DFT results

- gas-phase reaction Mo(MeCp)(CO)(NO) + cyclo[NHSiH2NHSiH2] → MoH(cyclo[NSiH2NHSiH2])(MeCp)(CO)(NO), second reactant: a molecular model of a silazane ring of two Si; surface modeled: silicon nitride: ωB97X-D3(BJ) H-N distance (broken bond, in the product) 3.52 Å, H-N Mayer bond order (broken bond, in the product) 0.00, Mo-H distance (new bond in the product) 1.69 Å, Mo-H Mayer bond order (new bond in the product) 0.77, Mo-N distance (new bond in the product) 2.07 Å, Mo-N Mayer bond order (new bond in the product) 0.77
- ZrN (zirconium nitride) [No. 225], random distribution of C on the N sublattice, 5.8 defects per 100 lattice sites, i.e. 12% of the N sublattice: PBEsol density of states at the Fermi level 0.34 states/(eV atom)
- α-cristobalite SiO2(101) with 4.9 single silanols per nm², etch step (*O)3SiH + H2O(g) → (*O)2SiH(OH) + *OH (H2O breaking the Si-O back bond), 1.63 nm² cell: r2SCAN+rVV10 (remark: not checked against measurements) adsorption energy before reaction (negative if bound) -0.66 eV, reaction energy (from the separated reactants to the product) 0.37 eV, reaction energy (from the separated reactants to the product, at the best site found) -0.18 eV
- wurtzite aluminum nitride, Ge_{Al}, charge 0, spin 1/2, about Cs symmetry, nucleus: Al with 4 N at 1.89 to 1.91 Å, 2.94 Å from the atom with the most spin, mean of 2 alike: r2SCAN on HSE06 geometries (remark: this charge is never the stable one; the isotropic part lacks core polarization) isotropic ²⁷Al hyperfine coupling a -11.2 MHz, axial ²⁷Al hyperfine coupling b (A∥ = a + 2b) 1.19 MHz
- amorphous HfO2 surface with an OH density of 6.7 nm⁻², reaction O-[C4H12NSi]* + HfCpCl3 → O-Hf(C5H5)Cl2* + [C4H12NSi]Cl (HfCpCl3 = trichloro(cyclopentadienyl)hafnium) at a full inhibitor layer of bis(dimethylamino)dimethylsilane (bound by SiMe2(NMe2)2 + H* → SiC4H12N* + C2H7N; 1.7 per nm²), less one molecule per cell,, supercell area of 1.19 nm²: optB88-vdW//r2SCAN+rVV10 (remark: not checked against measurements; one patch of a glass that a learned potential made) transition-state energy (relative to the separated reactants) 0.93 eV, activation barrier (from the adsorbed state) 2.24 eV, reaction energy (from the separated reactants to the adsorbed products) -0.67 eV, reaction energy (from the separated reactants to the separated products) 0.30 eV
- bare Ru(0001), ordered monolayer of the thiol C6H6S (R-SH → RS* + ½ H2, R = phenyl), 3.97 molecules per nm², 2 per cell: BEEF-vdW on rev-vdW-DF2 geometries (remark: this kind of calculation missed its lab check; such changes were mostly too negative) change in work function on coating -1.91 eV
- the gas-phase reaction Sn(NEt2)4 → Sn(NEt2)3 + NEt2: PBE0-D3(BJ) Sn-N distance to the leaving ligand in the reactant 2.047 Å, total Wiberg-Mayer bond order to the leaving ligand 0.76, relaxed force constant of the bond that breaks 237 N/m, Bader charge on the leaving ligand in the reactant -0.53 e, electronic dissociation energy to unrelaxed fragments 267 kJ/mol
- Rh(CO)3 adsorbed on Rh(111) precovered with 4.0 O per nm², 1.01 nm² cell: rev-vdW-DF2 (remark: the layer rearranges into a higher form than its reference, and a lower one may exist; the search may have missed a lower arrangement of the layer) shortest bond from adsorbate Rh to surface Rh 2.55 Å, shortest bond from adsorbate C to surface Rh 1.97 Å, longest Rh-C bond length within the adsorbate 2.01 Å, longest C-O bond length within the adsorbate 1.23 Å, Rh-O bond length within the adsorbate 2.21 Å
- aqueous-phase reaction of HF2⁻ with SiH2(OH)-SiH2SiH3 (Si cluster model) that breaks the Si-Si bond, plus 3 explicit H2O, etchant conc. 1 M, proceeding associatively: ωB97M-V/C-PCM//B3LYP-D4 (remark: this method missed its lab check) Gibbs energy of the reactant complex relative to the separated reactants (25 °C) 24.6 kJ/mol, Gibbs energy of the first transition state relative to the separated reactants (Si-F forms, 25 °C) 47.1 kJ/mol, Gibbs energy of the first intermediate relative to the separated reactants (adduct, 25 °C) 27.3 kJ/mol, Gibbs energy of the second transition state relative to the separated reactants (Si-Si breaks, 25 °C) 53.4 kJ/mol, Gibbs energy of the second intermediate relative to the separated reactants (with the bond broken and a new group on the center, 25 °C) 36.9 kJ/mol, Gibbs energy of the third transition state relative to the separated reactants (2 H transfers, 25 °C) 46.1 kJ/mol
- gas-phase dissociation TeH(SiMe3) → TeH + SiMe3: ωB97M-V//ωB97X-D3(BJ) (remark: not checked against measurements) bond dissociation energy at 0 K 2.94 eV
- Ti(OMe)4 adsorbed on Si(100)-(2×1), with one H on each dimer atom, molecular adsorption, coverage 0.85 nm⁻²: ωB97M-V//r2SCAN+rVV10 (remark: not checked against measurements; counts from the monomer, though the vapour can be largely dimers) adsorption energy (negative if bound) -0.63 eV
- OH⁻ formation from gaseous Ga(OH)3 by electron-induced ion-pair dissociation, leaving Ga(OH)2⁺: r2SCAN-D4//ωB97X-D3(BJ) (remark: not checked against measurements) thermochemical threshold energy at 0 K 10.44 eV